Calculated properties

BN on PtSSe was studied in r2SCAN+rVV10 with HSE06 band edges (remark: this method failed a lab check: barrier for holes), where its VBO (PtSSe relative to BN) equals 0.731 eV. a HfSeS/GaS heterobilayer was studied in r2SCAN+rVV10 with HSE06 band edges (remark: this method failed a lab check: barrier for holes), where its VBO (GaS relative to HfSeS) equals -0.683 eV. ZnPS3 on HfS2 was studied in r2SCAN+rVV10 with HSE06 band edges (remark: this method failed a lab check: barrier for holes), where its VBO (HfS2 relative to ZnPS3) equals -0.121 eV. Within r2SCAN+rVV10 with HSE06 band edges, a MoTeS/ZrSeS heterobilayer (remark: this method failed a lab check: barrier for holes) is found to have a VBO (ZrSeS relative to MoTeS) of -0.000904 eV. a MoSe2/GeSe heterobilayer was studied in r2SCAN+rVV10 with HSE06 band edges (remark: this method failed a lab check: barrier for holes), where its VBO (GeSe relative to MoSe2) equals 0.577 eV. a ZnPS3/MgPSe3 heterobilayer was studied in r2SCAN+rVV10 with HSE06 band edges (remark: this method failed a lab check: barrier for holes), where its VBO (MgPSe3 relative to ZnPS3) equals 0.191 eV. Within r2SCAN+rVV10 with HSE06 band edges, a HfS2/ZrSeS heterobilayer (remark: this method failed a lab check: barrier for holes) is found to have a VBO (ZrSeS relative to HfS2) of 0.636 eV. Within r2SCAN+rVV10 with HSE06 band edges, a BiOCl/GaGeTe heterobilayer (remark: this method failed a lab check: barrier for holes) is found to have a VBO (GaGeTe relative to BiOCl) of 2.84 eV. Mo0.75W0.25Te2 on MoS2 was studied in r2SCAN+rVV10 with HSE06 band edges (remark: this method failed a lab check: barrier for holes), where its VBO (MoS2 relative to Mo0.75W0.25Te2) equals -1.18 eV. a HfS2/WSTe heterobilayer was studied in r2SCAN+rVV10 with HSE06 band edges (remark: unreliable, as it has next to no gap; this method failed a lab check: barrier for holes), where its VBO (WSTe relative to HfS2) equals 1.69 eV. Within r2SCAN+rVV10 with HSE06 band edges, a PtSe2/PtSeS heterobilayer (remark: this method failed a lab check: barrier for holes) is found to have a VBO (PtSeS relative to PtSe2) of -0.735 eV. a MoxW1−xTe2 (x = 0.75)/PbI2 heterobilayer was studied in r2SCAN+rVV10 with HSE06 band edges (remark: this method failed a lab check: barrier for holes), where its VBO (PbI2 relative to Mo0.75W0.25Te2) equals -1.79 eV.